Task: estimate the SevenNet-0 (machine-learned potential) result for ordered In₀.₅Ga₀.₅Sb in P4/mmm, No. 123.
Answer: mixing enthalpy with respect to Fm-3m InSb and Fm-3m GaSb 17.60 meV atom⁻¹

Task: estimate the DFT-r2SCAN result for Ge substituting for Si in ZrCoSi in Pnma (12.5% Ge).
Answer: average DOS within approximately ±0.4 eV of the Fermi level 0.656 states/eV per atom

Q: What does r2SCAN+D3(BJ)-ATM+SOC give for a neutral sulfur-on-selenium antisite (S_Se) (site 2 of 5) in ordered W₀.₆Mo₀.₄SSe in Cm, No. 8 (30-atom cell, μi = μi(pure element)) (remark: doubtful: it includes the strain energy of another functional's geometry)?
A: The formation energy E_f is -0.5 eV.

Task: estimate the SevenNet-l3i5 (machine-learned potential) result for RbK2SnSb3 in Cm.
Answer: formation energy -0.4 eV/atom

Task: estimate the DFT-PBEsol result for Cu₂NiSn₄(010) in C2/m, No. 12 (4.1 Å thick).
Answer: average DOS within approximately ±0.2 eV of the Fermi level 0.582 states/eV per atom

Task: estimate the SevenNet-l3i5 (machine-learned potential) result for a neutral vacancy on the cobalt sublattice (V_Co) (site 1 of 4) in Al₂Co₈MoNb in P3m1, No. 156 (36-atom cell, μi = μi(pure element)).
Answer: formation energy E_f 1.0 eV

Task: estimate the DFT-PBEsol result for GeMn(10-10) in P6/mmm, No. 191 (15.9 Å thick).
Answer: total magnetic moment per atom 0.9 μB/atom

Task: estimate the OFR2 result for Au₂CuSnTe₄ in I-42m, No. 121.
Answer: average DOS within approximately ±0.4 eV of the Fermi level 0.415 states/eV per atom

Q: What does HSE06+D3 give for yttrium replacing bismuth (Y_Bi) (next to 3 Cl and 3 Se) in Bi₂Cl₂SSe in P3m1, No. 156 (substituted fraction x = 1/8)?
A: The theoretical largest eigenvalue gap in the neighborhood of the Fermi level is 2.126 eV and the theoretical highest occupied to lowest unoccupied eigenvalue gap is 2.126 eV.

Q: What does DFT-r2SCAN give for cobalt replacing ruthenium (Co_Ru) in Ir₃Ru in I4/mmm, No. 139 (substituted fraction x = 1/8)?
A: The average DOS within approximately ±0.4 eV of the Fermi level is 0.847 states/eV per atom, the spin polarisation in the vicinity of the Fermi level is -2.57 % and the highest spin magnetic moment among all atomic sites is 1.977 μB.

Q: What does DFT-r2SCAN give for ruthenium replacing rhodium (Ru_Rh) in LiRhSbSc in F-43m, No. 216 (substituted fraction x = 1/8)?
A: The unit cell dimension a is 6.409 Å, the ⟨dNN⟩ (dopant site, 8-fold coordination) is 2.762 Å and the relative change in mean atomic volume is 0.076 %.

Task: estimate the r2SCAN+SOC result for a neutral S-on-Rh antisite in FeRhS4 in P21/c (24-atom cell, from the pure elements) (remark: doubtful: it includes the strain energy of another functional's geometry).
Answer: formation energy E_f 5.0 eV

Q: What does DFT-r2SCAN give for CuFeO₃SSr₂(100) in P4/nmm, No. 129 (5.8 Å thick) (remark: doubtful: a reported test of magnetic order or of stability may not show what is said of it)?
A: The total magnetic moment per atom is 0.6 μB/atom.

Q: What does MS-PBEl give for InTi₃(001) in Pmmn, No. 59 (10.5 Å thick)?
A: The average DOS within approximately ±0.2 eV of the Fermi level is 1.045 states/eV per atom.

Task: estimate the DFT-HSE06 result for Co5CuGa4 in P4/mmm.
Answer: average DOS within approximately ±0.2 eV of the Fermi level 0.302 states/eV per atom, spin polarisation in the vicinity of the Fermi level -12.81 % and highest spin magnetic moment among all atomic sites 1.835 μB

Task: estimate the DFT-PBEsol result for Al₃Hf₂Pt₃Zr in Amm2, No. 38 (remark: doubtful: the cells may differ in a second way, such as a distortion that only some of them made, so their differences needn't come from the stated change).
Answer: reflectance (589 nm) 54.16 %, refractive index at 589 nm 3.478, imaginary part of the refractive index at 589 nm 3.209, refractive index at 193 nm 1.644 and imaginary part of the refractive index at 193 nm 2.270

Task: estimate the optB88-vdW result for a neutral vacancy on the scandium sublattice (V_Sc) in PPt₅Sc in P4/mmm, No. 123 (28-atom simulation cell).
Answer: average DOS within approximately ±0.4 eV of the Fermi level 0.385 states/eV per atom

Q: What does WC give for a neutral Cu vacancy in ZrRh2Cu in Fm-3m (32-atom cell)?
A: The average DOS within approximately ±0.4 eV of the Fermi level is 0.689 states/eV per atom.

Task: estimate the DFT-PBEsol result for nitrogen replacing oxygen (N_O) (6-fold site) in Ca₆O₈Ta in I4/mmm, No. 139 (substituted fraction x = 1/16).
Answer: substitution energy 2.8 eV

Task: estimate the DFT-r2SCAN result for Sn substituting for Si in Mn5Si3 in P63/mcm (1 in 12) (remark: doubtful: the cells may be in different spin or electronic states, so their differences needn't come from the stated change).
Answer: substitution energy -7.7 eV

Q: What does HISS give for GeSi₆Sn₅ in Cm, No. 8?
A: The average DOS within approximately ±0.4 eV of the Fermi level is 0.048 states/eV per atom.

Task: estimate the DFT-r2SCAN result for Al₃Nb₂Ni in P6₃/mmc, No. 194 (remark: doubtful: the average over energy may be far from the value at the Fermi level itself, and can even change the other way).
Answer: average DOS within approximately ±0.4 eV of the Fermi level 0.455 states/eV per atom

Q: What does DFT-PBEsol give for manganese replacing titanium (Mn_Ti) in ordered Zr₀.₅Ti₀.₅As in P6₃mc, No. 186 (substituted fraction x = 1/8)?
A: The substitution energy is 2.2 eV.

Task: estimate the DFT-PBEsol result for Au substituting for Mg in Mg2Y3Al in P-3m1 (1 in 12).
Answer: substitution energy -1.4 eV

Q: What does DFT-PBEsol give for Cd substituting for Ag in CoAg in P-3m1 (1 in 18)?
A: The unit cell dimension a is 2.691 Å, the lattice constant c is 8.781 Å, the ⟨dNN⟩ (dopant site, 12-fold coordination) is 2.774 Å and the relative change in mean atomic volume is 0.433 %.

Q: What does PBEsol+D3 give for Cd₂MgS₂Te in P3m1, No. 156 (remark: doubtful: the gap is so narrow that the bands may be inverted)?
A: The hole effective mass (harmonic mean over directions) is 0.207 m_e.

Q: What does HSE06+D3(BJ) give for NbPt3S8 in P-3m1?
A: The theoretical Eg is 0.0 eV.

Task: estimate the SG4 result for TaSn2S2Se4 in C2/m (remark: doubtful: it includes the strain energy of another functional's geometry).
Answer: formation energy -0.5 eV/atom

Q: What does DFT-HSE06 give for MoTe₈TiW₂ in P3m1, No. 156 (remark: doubtful: the average over energy may be far from the value at the Fermi level itself, and can even change the other way)?
A: The average DOS within approximately ±0.4 eV of the Fermi level is 0.118 states/eV per atom.

Task: estimate the DFT-r2SCAN result for ordered MnAu₅Al₀.₅In₀.₅ in I4/mmm, No. 139.
Answer: formation energy -0.2 eV/atom

Q: What does r2SCAN+rVV10 give for a neutral Zn vacancy (next to 3 S and 1 Se) in CdZn3S3Se in Pma2 (32-atom cell) (remark: doubtful: the moment doesn't fit the electron count, so bands are partly filled on this k-mesh)?
A: The theoretical largest eigenvalue gap in the neighborhood of the Fermi level is 1.980 eV and the theoretical highest occupied to lowest unoccupied eigenvalue gap is 0.000 eV.

Task: estimate the DFT-r2SCAN result for phosphorus replacing germanium (P_Ge) in spinel GeMg₂O₄ (substituted fraction x = 1/8) (remark: doubtful).
Answer: total spin magnetic moment of the cell 0.405 μB and highest spin magnetic moment among all atomic sites 0.012 μB